Computed values

| Formula | Case | Method | Transition-state Bader charge of the reacting La atom [e] | Transition-state Bader charge of the reacting F atom [e] | Transition-state Bader charge of the reacting Al atom [e] | Transition-state Bader charge of the reacting Cl atom [e] |
|---|---|---|---|---|---|---|
| LaF3(0001) | ligand transfer F* + AlCl3 → Cl* + AlFCl2, which hands Cl to a top La atom (originally bonded to 9 F), 1.33 nm² cell | r2SCAN+rVV10 | 2.36 | -0.88 | 2.53 | -0.76 |